{"compound": "FePt3Ni8", "space_group": "P2/m, monoclinic", "method": "r²SCAN", "average DOS within approximately ±0.4 eV of the Fermi level [states/eV per atom]": 0.974, "spin polarisation near the Fermi level [%]": -66.17, "largest single-site spin moment (m_max) [μB]": 3.220}
{"compound": "FeSnPb", "space_group": "Ima2, orthorhombic", "system": "moments aligned ferromagnetically", "method": "r²SCAN", "average DOS within approximately ±0.4 eV of the Fermi level [states/eV per atom]": 0.572, "spin polarisation near the Fermi level [%]": -35.29, "largest single-site spin moment (m_max) [μB]": 2.941}